First-principles data

amorphous InGaO_x (In/Ga = 1/2), In atom (with a share of the trapped electrons; neighbours O at 2.10, 2.10 and 2.19 Å; nearest metal Ga at 2.67 Å; 1.67 Å from the defect) at an O vacancy (charge 0; the missing O was bonded to 1 In and 2 Ga; nearest metals In at 1.7 Å, Ga at 1.8 Å, Ga at 2.8 Å, Ga at 3.1 Å and In at 3.3 Å) by r²SCAN ΔSCF (remark: not checked against measurements; a learned potential made the glass; includes a lasting rearrangement of the glass) -> In 3d core-level binding energy shift relative to the In average in the defect-free film 0.00 eV
amorphous InGaZnO_x (In/Ga/Zn molar ratio 1/1/4), In atom (with a share of the trapped electrons; neighbours O at 2.08 and 2.13 Å; nearest metal Zn at 2.86 Å; 3.28 Å from the defect) at interstitial H (charge -1; as a hydroxyl; nearest metals Ga at 2.5 Å, Zn at 2.6 Å, Zn at 2.6 Å, Zn at 2.9 Å and Ga at 2.9 Å) by LAK ΔSCF on r²SCAN geometries (remark: not checked against measurements; a learned potential made the glass; it may ionize in a larger cell; metals trap two of the electrons, and in HSE06 such forms are almost never as stable as charge +1; without the cell's charged background, about 0.2 eV higher per unit of positive charge) -> In 3d core-level binding energy shift relative to the In average in the defect-free film -0.73 eV